{"formula": "NaLiMoO4", "sg": "I-4", "xc": "LAK", "remark": "doubtful", "harmonic average of the effective mass of holes over crystal directions [m_e]": 7.218}
{"formula": "ordered Ga1.25Al0.75NSb", "sg": "R3m", "xc": "GGA-PBEsol", "density of states N(E) averaged over approximately EF ± 0.4 eV [states/eV per atom]": 0.270}
{"formula": "NiNa2Mn2O6", "sg": "R3", "xc": "GGA-PBEsol", "remark": "doubtful", "harmonic average of the effective mass of holes over crystal directions [m_e]": 5.589}
{"formula": "ordered ZrAuAl0.25Ga0.75", "sg": "P-43m", "case": "+1% uniaxial strain along [001]", "xc": "r2SCANh", "calculated band gap Eg [eV]": 1.2}